Computed values

the isolated neutral Re–Pt diatomic system (lowest-lying state found, central collision (b = 0), energy in the centre-of-mass frame) was studied in scalar-relativistic r2SCAN (remark: not checked against measurements), where its minimum approach distance at an energy of 1000 eV equals 0.772 angstrom and its minimum approach distance at an energy of 3000 eV equals 0.586 angstrom. Within scalar-relativistic CCSD(T), an isolated pair of neutral H and O atoms (lowest electronic state found, head-on collision, by centre-of-mass energy) (remark: not checked against measurements) is found to have a minimum approach distance at an energy of 1 eV of 0.657 angstrom, a minimum approach distance at an energy of 3 eV of 0.624 angstrom, a minimum approach distance at an energy of 10 eV of 0.546 angstrom, a minimum approach distance at an energy of 30 eV of 0.4374 angstrom, a minimum approach distance at an energy of 100 eV of 0.2956 angstrom and a minimum approach distance at an energy of 300 eV of 0.1721 angstrom. Within scalar-relativistic Hartree-Fock, the isolated neutral Li–N diatomic system (lowest-lying state found, central collision (b = 0), energy in the centre-of-mass frame) (remark: not checked against measurements) is found to have a minimum approach distance at an energy of 1000 eV of 0.1463 angstrom and a minimum approach distance at an energy of 3000 eV of 0.0684 angstrom. Within scalar-relativistic ωB97M-V, the isolated neutral Ca–Hf diatomic system (lowest-lying state found, central collision (b = 0), energy in the centre-of-mass frame) (remark: not checked against measurements) is found to have a minimum approach distance at an energy of 300 eV of 0.839 angstrom, a minimum approach distance at an energy of 1000 eV of 0.605 angstrom and a minimum approach distance at an energy of 3000 eV of 0.4314 angstrom. Within scalar-relativistic CCSD(T), the isolated neutral Na–Pt diatomic system (lowest-lying state found, central collision (b = 0), energy in the centre-of-mass frame) (remark: not checked against measurements) is found to have a minimum approach distance at an energy of 1000 eV of 0.539 angstrom. an isolated pair of neutral Rb and Cd atoms (lowest electronic state found, head-on collision, by centre-of-mass energy) was studied in scalar-relativistic CCSD(T) (remark: not checked against measurements), where its minimum approach distance at an energy of 1 eV equals 2.720 angstrom, its minimum approach distance at an energy of 3 eV equals 2.307 angstrom, its minimum approach distance at an energy of 10 eV equals 1.853 angstrom, its minimum approach distance at an energy of 30 eV equals 1.505 angstrom, its minimum approach distance at an energy of 100 eV equals 1.177 angstrom and its minimum approach distance at an energy of 300 eV equals 0.924 angstrom. Within scalar-relativistic MP2, the isolated neutral N–Hg diatomic system (lowest-lying state found, central collision (b = 0), energy in the centre-of-mass frame) (remark: not checked against measurements) is found to have a minimum approach distance at an energy of 1000 eV of 0.4798 angstrom and a minimum approach distance at an energy of 3000 eV of 0.3209 angstrom. the isolated neutral S–Re diatomic system (lowest-lying state found, central collision (b = 0), energy in the centre-of-mass frame) was studied in scalar-relativistic r2SCAN (remark: not checked against measurements), where its minimum approach distance at an energy of 300 eV equals 0.818 angstrom, its minimum approach distance at an energy of 1000 eV equals 0.583 angstrom and its minimum approach distance at an energy of 3000 eV equals 0.412 angstrom. Within scalar-relativistic ωB97M-V, an isolated pair of neutral He and Se atoms (lowest electronic state found, head-on collision, by centre-of-mass energy) (remark: not checked against measurements) is found to have a minimum approach distance at an energy of 1000 eV of 0.2337 angstrom and a minimum approach distance at an energy of 3000 eV of 0.1336 angstrom. Within scalar-relativistic Hartree-Fock, the isolated neutral Ru–Xe diatomic system (lowest-lying state found, central collision (b = 0), energy in the centre-of-mass frame) (remark: not checked against measurements) is found to have a minimum approach distance at an energy of 1 eV of 2.633 angstrom, a minimum approach distance at an energy of 3 eV of 2.259 angstrom, a minimum approach distance at an energy of 10 eV of 1.877 angstrom, a minimum approach distance at an energy of 30 eV of 1.566 angstrom, a minimum approach distance at an energy of 100 eV of 1.255 angstrom and a minimum approach distance at an energy of 300 eV of 0.986 angstrom. the isolated neutral H–Rb diatomic system (lowest-lying state found, central collision (b = 0), energy in the centre-of-mass frame) was studied in scalar-relativistic PBE0 (remark: not checked against measurements), where its minimum approach distance at an energy of 1000 eV equals 0.1751 angstrom and its minimum approach distance at an energy of 3000 eV equals 0.0918 angstrom. the isolated neutral F–Sc diatomic system (lowest-lying state found, central collision (b = 0), energy in the centre-of-mass frame) was studied in scalar-relativistic r2SCAN (remark: not checked against measurements), where its minimum approach distance at an energy of 1000 eV equals 0.376 angstrom and its minimum approach distance at an energy of 3000 eV equals 0.2308 angstrom. the isolated neutral Cu–Sn diatomic system (lowest-lying state found, central collision (b = 0), energy in the centre-of-mass frame) was studied in scalar-relativistic ωB97M-V (remark: not checked against measurements), where its minimum approach distance at an energy of 1000 eV equals 0.625 angstrom and its minimum approach distance at an energy of 3000 eV equals 0.4516 angstrom. Within scalar-relativistic r2SCAN, the isolated neutral Ga–W diatomic system (lowest-lying state found, central collision (b = 0), energy in the centre-of-mass frame) (remark: not checked against measurements; lacks spin-orbit coupling, which matters here) is found to have a minimum approach distance at an energy of 1 eV of 1.946 angstrom, a minimum approach distance at an energy of 3 eV of 1.836 angstrom, a minimum approach distance at an energy of 10 eV of 1.623 angstrom, a minimum approach distance at an energy of 30 eV of 1.383 angstrom and a minimum approach distance at an energy of 100 eV of 1.115 angstrom. Within scalar-relativistic PBE0, an isolated pair of neutral Ga and Y atoms (lowest electronic state found, head-on collision, by centre-of-mass energy) (remark: not checked against measurements) is found to have a minimum approach distance at an energy of 1000 eV of 0.610 angstrom and a minimum approach distance at an energy of 3000 eV of 0.4285 angstrom. an isolated pair of neutral Ti and Fe atoms (lowest electronic state found, head-on collision, by centre-of-mass energy) was studied in scalar-relativistic Hartree-Fock (remark: not checked against measurements), where its minimum approach distance at an energy of 10 eV equals 1.479 angstrom, its minimum approach distance at an energy of 30 eV equals 1.147 angstrom, its minimum approach distance at an energy of 100 eV equals 0.889 angstrom, its minimum approach distance at an energy of 300 eV equals 0.691 angstrom, its minimum approach distance at an energy of 1000 eV equals 0.508 angstrom and its minimum approach distance at an energy of 3000 eV equals 0.3412 angstrom.